{"compound": "SnSe2/HfNI bilayer", "method": "r²SCAN+rVV10 with HSE06 band edges", "conduction band step from HfNI to SnSe2 [eV]": -1.19}
{"compound": "PbI2/BiOI bilayer", "method": "r²SCAN+rVV10 with HSE06 band edges", "conduction band step from BiOI to PbI2 [eV]": 0.503}
{"compound": "WSe2/PtSe2 bilayer", "method": "r²SCAN+rVV10 with HSE06 band edges", "conduction band step from PtSe2 to WSe2 [eV]": 0.523}
{"compound": "Bi2Te2Se/GaS bilayer", "method": "r²SCAN+rVV10 with HSE06 band edges", "conduction band step from GaS to Bi2Te2Se [eV]": -1.47}
{"compound": "PtSSe/MoSe2 bilayer", "method": "r²SCAN+rVV10 with HSE06 band edges", "conduction band step from MoSe2 to PtSSe [eV]": -0.0381}
{"compound": "BiITe/BiOBr bilayer", "method": "r²SCAN+rVV10 with HSE06 band edges", "conduction band step from BiOBr to BiITe [eV]": 0.235}
{"compound": "PbI2/BiOBr bilayer", "method": "r²SCAN+rVV10 with HSE06 band edges", "conduction band step from BiOBr to PbI2 [eV]": 0.601}
{"compound": "CdBr2/MoSTe bilayer", "method": "r²SCAN+rVV10 with HSE06 band edges", "conduction band step from MoSTe to CdBr2 [eV]": -0.295}